| crystal | space group | system | functional | remark | result |
|---|---|---|---|---|---|
| intermetallic Mg2RhAl3 | R-3m, rhombohedral | - | PBEsol+DMFT | - | max. long-lived d moment (PM state) 0.019 μ_B; largest equal-time local magnetic moment of any d shell 1.049 μ_B |
| intermetallic Ru4Ir | R-3m, rhombohedral | - | PBEsol+DMFT | - | max. long-lived d moment (PM state) 0.127 μ_B; largest equal-time local magnetic moment of any d shell 1.591 μ_B |
| TaNbC (tantalum niobium carbide) | P3m1, trigonal | - | PBEsol+DMFT | - | max. long-lived d moment (PM state) 0.000 μ_B; largest equal-time local magnetic moment of any d shell 1.681 μ_B |
| D022 VAl3 | I4/mmm | Li substituting for Al (site 2 of 2), 1 in 27 | PBEsol+DMFT | - | max. long-lived d moment (PM state) 0.286 μ_B; largest equal-time local magnetic moment of any d shell 1.874 μ_B |
| Ti2CrIr | Fm-3m | Ag substituting for Ir, 1 in 8 | PBEsol+DMFT | - | max. long-lived d moment (PM state) 0.651 μ_B; largest equal-time local magnetic moment of any d shell 2.042 μ_B |
| intermetallic Sc3RuCoAl4 | P-6, hexagonal | - | PBEsol+DMFT | - | max. long-lived d moment (PM state) 0.133 μ_B; largest equal-time local magnetic moment of any d shell 1.422 μ_B; quasiparticle mass renormalisation 1.107 |
| Ti2Si5C7 | R3m, rhombohedral | - | PBEsol+DMFT | - | max. long-lived d moment (PM state) 0.047 μ_B; largest equal-time local magnetic moment of any d shell 1.450 μ_B |
| NbVO5 | Pmn21 | Mo substituting for Nb, 25% Mo | PBEsol+DMFT | - | max. long-lived d moment (PM state) 0.969 μ_B; largest equal-time local magnetic moment of any d shell 1.643 μ_B |
| La3FeC3 (lanthanum iron carbide) | Cmcm, orthorhombic | (100) face, 8.6 Å film | PBEsol+DMFT | - | max. long-lived d moment (PM state) 0.719 μ_B; largest equal-time local magnetic moment of any d shell 1.820 μ_B; quasiparticle mass renormalisation 1.413 |
| gamma2-Mn5Al8 | - | Cu-on-Mn substitution (next to 7 Al and 5 Mn), 1 in 10 | PBEsol+DMFT | - | max. long-lived d moment (PM state) 2.481 μ_B; largest equal-time local magnetic moment of any d shell 2.941 μ_B |
| intermetallic MnSn2 | I4/mcm, tetragonal | - | PBEsol+DMFT | - | max. long-lived d moment (PM state) 2.179 μ_B; largest equal-time local magnetic moment of any d shell 2.757 μ_B |
| D03 Mn3Si | - | Ge-on-Si substitution, 1 in 8 | PBEsol+DMFT | doubtful: the result may owe much to the strain of another method's geometry | max. long-lived d moment (PM state) 2.428 μ_B; largest equal-time local magnetic moment of any d shell 2.845 μ_B |
| chalcopyrite CuGaS2 | - | Nb-on-Cu substitution, 1 in 10 | PBEsol+DMFT | - | max. long-lived d moment (PM state) 0.205 μ_B; largest equal-time local magnetic moment of any d shell 1.401 μ_B |
| YFeGe | I4/mmm | (100) surface, 4.0 Å film | PBEsol+DMFT | - | max. long-lived d moment (PM state) 1.677 μ_B; largest equal-time local magnetic moment of any d shell 2.290 μ_B; quasiparticle mass renormalisation 2.147 |
| intermetallic Sr2PdGa3 | P-6m2, hexagonal | - | PBEsol+DMFT | - | max. long-lived d moment (PM state) 0.007 μ_B; largest equal-time local magnetic moment of any d shell 0.612 μ_B |
| W2B (tungsten boride) | I4/mcm, tetragonal | Fe-on-W substitution, 6.25% Fe | PBEsol+DMFT | - | max. long-lived d moment (PM state) 0.886 μ_B; largest equal-time local magnetic moment of any d shell 1.991 μ_B |
| ordered Sr0.5Ca0.5MoO4 | I-4m2, tetragonal | neutral interstitial Sr, 36-atom cell | PBEsol+DMFT | - | max. long-lived d moment (PM state) 0.841 μ_B; largest equal-time local magnetic moment of any d shell 1.653 μ_B |
| intermetallic MnFePdNi | P3m1, trigonal | (11-20) face, 3.8 Å film | PBEsol+DMFT | - | max. long-lived d moment (PM state) 3.987 μ_B; largest equal-time local magnetic moment of any d shell 4.065 μ_B |
| cubic perovskite BaNbO3 | Pm-3m | Cd substituting for Nb, 1 in 8 | PBEsol+DMFT | - | max. long-lived d moment (PM state) 0.248 μ_B; largest equal-time local magnetic moment of any d shell 1.452 μ_B |
| L10 CoPt | P4/mmm | - | PBEsol+DMFT | - | max. long-lived d moment (PM state) 1.408 μ_B; largest equal-time local magnetic moment of any d shell 1.850 μ_B |
| ZrRuCoGa | F-43m | Mn substituting for Co, 12.5% Mn | PBEsol+DMFT | - | max. long-lived d moment (PM state) 2.724 μ_B; largest equal-time local magnetic moment of any d shell 3.065 μ_B |
| intermetallic MnPtCu2 | P4/mmm, tetragonal | Zn-on-Pt substitution, 1 in 8 | PBEsol+DMFT | - | max. long-lived d moment (PM state) 3.833 μ_B; largest equal-time local magnetic moment of any d shell 3.932 μ_B |
| CoAg3Cu2 | C2/m | (100) surface, 12.3 Å film | PBEsol+DMFT | - | max. long-lived d moment (PM state) 1.639 μ_B; largest equal-time local magnetic moment of any d shell 1.846 μ_B |
| MnCr2TeO8 | Cmmm, orthorhombic | - | PBEsol+DMFT | not the ground state | max. long-lived d moment (PM state) 2.969 μ_B; largest equal-time local magnetic moment of any d shell 3.120 μ_B |